compound, system, theory, remark, result
otherwise H-covered 4H-SiC(000-1) with bilayer steps, "reaction AlCl3(g) → AlCl2* + Cl* (dissociative adsorption; AlCl2 goes to the Si atom and Cl to the C atom) at an atom of a step's edge and a top atom bonded to it (bare Si and bare C), 2.62 nm² cell", HSE06-D3(BJ)//r²SCAN+rVV10, not checked against measurements, "pre-reaction adsorption energy, negative when bound -3.63 eV; overall reaction energy, from the separated reactants to the product -1.37 eV"
amorphous SiO2 with an OH coverage of 4.1 nm⁻², "etch step (*O)2SiF2 + HF(g) → (*O)SiF3 + *OH (HF breaking the Si-O back bond, with a neighbouring group of the surface as the proton's relay), one Si at the site coordinated before the step to F at 1.58 and 1.58 Å and O at 1.59 and 1.61 Å, 1.45 nm² simulation cell", ωB97M-V//r²SCAN+rVV10 with a CCSD(T) cluster correction, "not checked against measurements; one patch of a glass that a learned potential made; one site of one small amorphous model; the surface is metastable, as it has a lower form", binding energy of the reactant on the surface before reaction (negative if bound) -0.55 eV
"clean dimer-reconstructed Si(001)-2×1, four dimers per supercell", "reaction PH3(g) → PH2* + H* (dissociative adsorption) at the two atoms of one dimer (bare Si and bare Si), 1.18 nm² simulation cell", RPBE//r²SCAN+rVV10, not checked against measurements, "pre-reaction adsorption energy, negative when bound -0.70 eV; overall reaction energy, from the separated reactants to the product -1.75 eV"
clean (001) surface of germanium with 2×1 periodicity, "reaction BH3(g) → BH2* + H* (dissociative adsorption; BH2 goes to the B atom and H to the Ge atom) at the two atoms of one dimer (bare Ge and bare B), 2.56 nm² simulation cell", rev-vdW-DF2//r²SCAN+rVV10, not checked against measurements, "pre-reaction adsorption energy, negative when bound -1.89 eV; overall reaction energy, from the separated reactants to the product -1.40 eV"